Simulation summary

According to r²SCAN, for the best-conducting or the mean polarisation, tetragonal Cu₄Ge in I4/m (wavelength: 633, thickness: 10) has a lowest plasmon energy for the electric field along the most conductive direction or averaged over directions of 17.11 eV.